Simulation summary

[r2SCAN+rVV10] SnAu2TeS2 (0 1 0) surface (Imm2): ionization potential = 5.49 eV
[r2SCAN+rVV10] CuInSnS4 (Imma), (110) surface: ionization potential = 5.70 eV
[r2SCAN] hafnium tin oxide HfSnO4 (P2/c), (1 1 1) surface: ionization potential = 7.20 eV
[r2SCAN] Ag4In3(AsSe6O24)(SeO4)2 (C2/m), (20-1) surface: ionization potential = 6.25 eV